Computed values

According to r2SCAN+D3(BJ), Ti substituting for Sc (site 2 of 2) in Sc6SiSe3S2 (space group C2/m) (1 in 18) (remark: doubtful: it includes the strain energy of another functional's geometry) has a substitution energy of 1.47 eV.
According to PET-OMat-S (machine-learned potential), the (100) surface plane of MgCu2GeSe4 (space group I-42m, No. 121) (5.7 Å film) has a surface energy of 0.34 J/m².